compound, space group, case, method, film thickness t between the outermost non-hydrogen atom centers [angstrom], shortest distance between non-H atoms [angstrom]
ordered Si₀.₅Ge₀.₅(112̄0) surface, R3̄m, H-capped slab of thickness 9.9 Å, DFT-PBE, 7.889, 2.353
4H-SiC, P63mc, "(10-10) surface, 10.7 Å film, hydrogen-capped", DFT-PBE, 9.820, 1.887
2H-germanium(112̄0) surface, -, H-capped slab of thickness 10.0 Å, DFT (r2SCAN), 7.910, 2.432
hexagonal diamond tin(101̄0) surface, P6₃/mmc, H-capped slab of thickness 8.0 Å, DFT-PBEsol, 5.200, 2.803
ordered Si₀.₅Sn₀.₅(110) surface, F4̄3m, H-capped slab of thickness 10.7 Å, DFT-PBE, 8.513, 2.603
c-silicon(001) surface, -, H-capped slab of thickness 9.5 Å, DFT-PBEsol, 8.088, 2.338